{"formula": "NH2/NH-terminated β-Si3N4(0001) (6.0 NH2 nm⁻², 6.0 NH nm⁻²)", "case": "band of the rock of NH2 bonded to Si (the highest in wavenumber of 3 such; one mode per cell) at the reacting site after the step N-H* + Hf(NMe2)4 → N-Hf(NMe2)3* + HNMe2, cell area 1.5 nm²", "xc": "rev-vdW-DF2", "remark": "such values missed their lab check in r2SCAN+rVV10; the product may have lower forms", "harmonic vibrational wavenumber ν̃ [cm⁻¹]": 911}
{"formula": "process HCl + Ti(OH)3(OHf(OH)3) → HfCl(OH)3 + Ti(OH)4 in the aqueous phase", "case": "1 M undissociated species in pure water, implicit solvent only", "xc": "PBE0-D3(BJ)/SMD//B3LYP-D4", "remark": "checked against only a few measurements", "Gibbs free energy change for the reaction at 25 °C [kJ/mol]": -29.9}
{"formula": "F_O in amorphous In-Ga-Zn-O (In:Ga:Zn = 4:1:1)", "case": "O site originally coordinated by three In atoms at 2.08, 2.12 and 2.13 Å", "xc": "HISS", "remark": "a learned potential made the glass; not checked against measurements; one site in one model; the ion has left its site, so it's more like an interstitial near a neutral vacancy; includes a lasting rearrangement of the glass", "trap depth E_c − E_t (+/-) [eV]": -0.66}
{"formula": "S at the Σ27 (115)[1-10] symmetric tilt grain boundary in fcc Cu", "case": "replacing Cu, 1.0 solute atoms per nm²", "xc": "LAK + Landauer transport", "remark": "the same calculation in r2SCAN missed its lab check on pure metals' clean boundaries; may depend on the cell's size; may not be converged; the boundary changed form in its last relaxation", "additional specific resistance due to the solute [fΩ m²]": 0.134, "area-normalized resistance [fΩ m²]": 0.258, "⟨R⟩, average electron reflection probability [%]": 22.5, "Landauer conductance per unit area [×10¹⁵ S/m²]": 0.8727}
{"formula": "the reaction cyclo[CH2CH2CH2CHCH]* → cyclo[CH2CH2CHCHCH]* + H* on Co/Si-terminated CoSi2(110)", "xc": "harmonic transition-state theory on r²SCAN+rVV10//rev-vdW-DF2", "remark": "the same calculation in rev-vdW-DF2 missed its lab check on barriers", "log10 of the rate constant of the forward reaction in s⁻¹ at 200 °C": 6.1, "log10 of the rate constant of the forward reaction in s⁻¹ at 300 °C": 7.3, "log10 of the rate constant of the forward reaction in s⁻¹ at 400 °C": 8.2, "log10 of the site-normalized backward rate constant in s⁻¹ at unit coverages, 300 °C": 9.8, "reactive sticking coefficient at 300 °C (log10)": 0.0}
{"formula": "Si0.5Ge0.5(100)-(2×1), with one H on each dimer atom", "case": "band of the bend of GeH bonded to three Si (2 modes per cell), 1.2 nm² cell", "xc": "r²SCAN+rVV10", "remark": "one random arrangement of the alloy", "lowest harmonic frequency in the band [cm⁻¹]": 560, "ν̃_harm of the band's highest-wavenumber component [cm⁻¹]": 575}
{"formula": "a Si dangling bond (backed by two Ge and one O) near the interface of HfO2/SiO2 on Si0.75Ge0.25(001) strained to Si", "case": "0.4 Å into the Si0.75Ge0.25 from interface 4, the lower (001) face of Si0.75Ge0.25 against SiO2, total charge 0, reaction: Si-H + NH3 → Si-NH2 + H2", "xc": "r²SCAN", "remark": "one path at one site in one model; the products have a lower arrangement; only H's modes are counted; not checked against measurements", "zero-point energy correction to the forward activation energy, with hydrogen [eV]": -0.188, "ΔZPE of the forward barrier for D [eV]": -0.133, "ZPVE correction to the reverse reaction barrier with H [eV]": -0.011, "ZPE(transition state) − ZPE(final state) for deuterium [eV]": -0.008, "zero-point energy contribution to ΔE of reaction, with hydrogen [eV]": -0.177, "ZPE correction to the reaction energy (D) [eV]": -0.125}
{"formula": "bismuth ad-atom on a single freestanding sheet of 2H-phase WSe2", "xc": "HSE06", "remark": "lacks dispersion, which matters here; not checked against measurements", "binding energy of the free neutral atom to the sheet (positive if bound) [eV]": 0.05}
{"formula": "otherwise H-saturated Si(110)", "case": "reaction SiH3CH3(g) → SiH3* + CH3* (dissociative adsorption) at two bonded surface atoms (bare Si and bare Si), 1.25 nm² surface cell", "xc": "HSE06-D3(BJ)//r²SCAN+rVV10 with a CCSD(T) cluster correction", "remark": "r2SCAN+rVV10 missed its lab check on barriers", "energy barrier measured from the adsorbed state [eV]": 1.42, "saddle-point energy relative to the separated reactants [eV]": 0.94, "reverse activation barrier E_a(rev) [eV]": 3.32, "overall energy barrier (largest rise from any state to a later one) [eV]": 1.42}
{"formula": "the reaction CO2* → CO* + O* on Si-terminated tetragonal MoSi2(112) precovered with 12.1 O per nm²", "case": "1.24 nm² cell", "xc": "harmonic transition-state theory on rev-vdW-DF2", "remark": "this method missed its lab check on clean surfaces' barriers; the layer has a lower arrangement that the search missed; the barrier may be too high, as the path starts above the reactants' lowest state; the surface itself rearranges; the layer rearranges into a higher form than its reference, and a lower one may exist; may include a further rebuilding of the surface", "log10 of the probability of reaction per impinging gas molecule at 300 °C, provided the layer does not block it": -8.5}
{"formula": "reaction TaBr5* + AlCl2* → TaBr4* + AlBrCl2* on the Al-terminated Al3Ta(110) surface", "xc": "harmonic transition-state theory on rev-vdW-DF2", "remark": "this method missed its lab check on barriers; further bonds break past the saddle", "log10 k_fwd (s⁻¹ per site, unit coverages) at 200 °C": 12.4, "log10 k_fwd (s⁻¹ per site, unit coverages) at 300 °C": 12.4, "log10 k_fwd (s⁻¹ per site, unit coverages) at 400 °C": 12.4, "log10 of the site-normalized backward rate constant in s⁻¹ at unit coverages, 300 °C": -1.1}
{"formula": "polar orthorhombic (Pca21) Hf0.5Zr0.5O2 with Y on 6.25% of the cation sites and compensating vacancies on 1.56% of the O sites", "case": "(111) film at +3% biaxial strain, one quasi-random Hf15Zr15Y2O63 cell", "xc": "HSE06 on r²SCAN+rVV10 geometries", "remark": "not checked against measurements", "calculated band gap E_g (counting any defect levels) [eV]": 5.0}
{"formula": "Ti(OiPr)4 adsorbed on amorphous HfO2 with 6.7 OH per nm²", "case": "coverage 0.42 per nm², intact", "xc": "r²SCAN+rVV10", "remark": "not checked against measurements; one small patch, and a learned potential made the glass", "adsorption energy E_ads (negative = exothermic) [eV]": -2.56}
{"formula": "nitrogen vacancy (V_N) in the vicinity of the Si3N4/Si(001) interface", "case": "interface 1, depth 2.4 Å into a-Si3N4, 3 silicon neighbors", "xc": "HSE06", "remark": "one site in one model; this method missed its lab check", "29Si isotropic hyperfine interaction at the main spin-bearing atom, charge state 0 [MHz]": -597.9}
{"formula": "gas-phase reaction BiCl → Bi + Cl", "xc": "a collision-limit estimate on CCSD(T)//PBE0-D3(BJ)", "remark": "not checked against measurements; spin-orbit coupling is treated only roughly", "log₁₀ of the upper-bound high-pressure-limit rate coefficient in s⁻¹ at 200 °C": -16.0, "log₁₀ of the upper-bound high-pressure-limit rate coefficient in s⁻¹ at 300 °C": -10.6, "log₁₀ of the upper-bound high-pressure-limit rate coefficient in s⁻¹ at 400 °C": -6.8}
{"formula": "gaseous SiCl3(SH)⁻", "case": "doublet, anion of: trichloro(sulfanyl)silane", "xc": "ωB97X-D3(BJ)", "largest Cl–Si–S bond angle [degrees]": 108}
{"formula": "asymmetric 22.6° grain boundary (13 -11 3)/(7 13 -9) (Σ13) in CsCl-type NiAl", "xc": "RPBE", "remark": "not checked against measurements", "grain boundary energy per unit area [J/m^2]": 1.08}
{"formula": "CH3CH(CH3)OH on Ru(0001)", "xc": "detailed balance with unit sticking on optB88-vdW//rev-vdW-DF2", "remark": "the same calculation in rev-vdW-DF2 missed its lab check on binding energies", "log10 k_des (s⁻¹) at 200 °C": 6.7, "log10 k_des (s⁻¹) at 300 °C": 8.4, "log10 k_des (s⁻¹) at 400 °C": 9.5}
{"formula": "aqueous conversion of [HfCl(H2O)7]³⁺ (dodecahedral, singlet) to [HfCl(H2O)8]³⁺ (capped square antiprismatic, singlet)", "case": "H₂O(l) used to balance the equation", "xc": "r²SCAN-D4/SMD//B3LYP-D4 with no outer waters", "remark": "not checked against measurements", "Gibbs energy change under standard-state conditions at 25 °C [kJ/mol]": 25.9}
{"formula": "isolated system of one neutral krypton atom and one neutral strontium atom", "case": "energy: CM frame, scattering: classical, potential: repulsive part, state: lowest found", "xc": "scalar-relativistic r²SCAN", "remark": "not checked against measurements", "transport cross-section σ_tr at E = 100 eV [Å²]": 5.28, "transport cross-section σ_tr at E = 300 eV [Å²]": 3.06, "transport cross-section σ_tr at E = 1000 eV [Å²]": 1.55, "transport cross-section σ_tr at E = 3000 eV [Å²]": 0.812}
{"formula": "Mo(110)-(2×1)-O (θ = 1/2, 3-fold hollow sites)", "case": "intact adsorbed HfCp(NMe2)3, coverage = 0.89/nm2", "xc": "r²SCAN on r²SCAN+rVV10 geometries", "remark": "at best metastable, as a reacted form is lower", "WF after adsorption [eV]": 3.68}
{"formula": "gas-phase ion-pair formation e⁻ + TaCl4(NEtMe) → TaCl4⁻ + NEtMe⁺ (rearranged) + e⁻", "xc": "PBE0-D3(BJ)//ωB97X-D3(BJ)", "remark": "not checked against measurements; a ground state's spin is unsure", "thermochemical threshold E_th(0 K) [eV]": 6.67}
{"formula": "gaseous GaMe(OMe)2", "case": "name: dimethoxo(methyl)gallium", "xc": "binary-encounter-Bethe (BEB) theory on Hartree-Fock orbitals with an ωB97M-V threshold", "remark": "not checked against measurements", "maximum of the total ionization cross section σ_ion(E) for electron collisions [Å²]": 14.2, "electron impact energy at maximum σ_ion [eV]": 84}
{"formula": "methylated amorphous SiO2 with 2.8 Si-CH3/nm² and 1.4 OH/nm² (model of SiOCH)", "case": "RuO4 adsorbed on a full inhibitor layer of HCOOH (bound by HCOOH + OH* → CHO2* + H2O; 1.4 per nm²), A = 1.45 nm², P = 10 Pa", "xc": "transition-state theory on ωB97M-V//r²SCAN+rVV10", "remark": "not checked against measurements; one patch of a glass that a learned potential made; the slab may have a lower form; with estimated vibrations", "log10 θ_eq of the intact molecule at 250 °C, neglecting reactions": -7.0}
{"formula": "Nb", "sg": "Im-3m", "case": "free-standing 1.32 nm diameter [100] nanowire, 25 atoms per repeat", "xc": "r²SCAN", "fraction of bulk bonds broken in the ideal cut (bond cutoff 3.45 Å) [%]": 22, "fraction of undercoordinated atoms in the ideal bulk-cut structure [%]": 64}
{"formula": "amorphous multicomponent oxide with In, Ga and Zn cations in a mole ratio of 3:1:1", "case": "O atom (bonded to 1 Ga and 2 Zn; 2.70 Å from the defect) at an O vacancy (charge 0; the missing O was bonded to 1 In and 3 Zn; nearest metals In at 1.2 Å, Zn at 2.0 Å, Zn at 2.4 Å, Zn at 2.8 Å and Zn at 3.3 Å)", "xc": "r²SCAN", "remark": "such values missed their lab check; a learned potential made the glass", "C_Q(¹⁷O) [MHz]": -4.09, "asymmetry η_Q of the quadrupole coupling tensor": 0.80}
{"formula": "amorphous Al2O3 surface with an OH density of 7.2 nm⁻²", "case": "reaction [C5HF6O2]* + Mo(CO)6 → [C5HF6O2]Mo(CO)5* + CO at a full inhibitor layer of hexafluoroacetylacetone (enol) (bound by Hhfac + OH* → C5HO2F6* + H2O; 2.7 per nm²), less one molecule per cell,, A = 1.11 nm², P = 10 Pa", "xc": "transition-state theory on r²SCAN+rVV10", "remark": "not checked against measurements; one patch of a glass that a learned potential made; the slab has a lower form; with estimated vibrations", "log10 of the net rate per site in s⁻¹ at 150 °C, ignoring competing reactions": -15.1, "log10 of the net rate per site in s⁻¹ at 250 °C, ignoring competing reactions": -12.2, "log10 of the net rate per site in s⁻¹ at 350 °C, ignoring competing reactions": -10.3}
{"formula": "HCl adsorbed on Ge(100)-(2×1) with one OH and one H per dimer, all OH on the same side of the row", "case": "coverage 0.78 per nm², reacted: split into Cl (on Ge) and OH2 (with OH from the surface, unbound), 1 Cl-H bond opened", "xc": "rev-vdW-DF2//r²SCAN+rVV10", "remark": "not checked against measurements; other products may be lower", "energy change on reactive adsorption of the gas-phase molecule (negative if exothermic) [eV]": -1.19}
{"formula": "amorphous In-Ga-Zn oxide (In:Ga:Zn = 10:1:1)", "case": "Ga atom (neighbours O at 1.89, 1.91, 1.95, 1.95 and 1.99 Å; nearest metal In at 2.98 Å), defect-free, quenched sample 2", "xc": "r²SCAN ΔSCF", "remark": "not checked against measurements; a learned potential made the glass", "Ga 2p core-level binding energy shift relative to the Ga average in the defect-free film [eV]": -0.01}
{"formula": "gas-phase reaction SiMe3(NEt2) → SiMe3 + NEt2", "xc": "PBE0-D3(BJ)", "remark": "not checked against measurements", "reaction enthalpy for bond cleavage at 298 K [kJ/mol]": 369.8, "reaction entropy at a temperature of 298 K and a pressure of 1 bar [J/(mol K)]": 189}
{"formula": "acetylacetone (enol) adsorbed on a free monolayer of MoS2", "case": "non-dissociative adsorption, θ = 0.72 nm⁻²", "xc": "HSE06-D3//r²SCAN+rVV10", "remark": "not checked against measurements", "adsorption energy E_ads (negative = exothermic) [eV]": -0.70}
{"formula": "fragmentation of gaseous GeHBr3⁺ to GeBr3⁺ and a neutral H atom", "xc": "ωB97M-V//ωB97X-D3(BJ)", "remark": "not checked against measurements", "reaction energy for dissociation at 0 K [eV]": 1.06}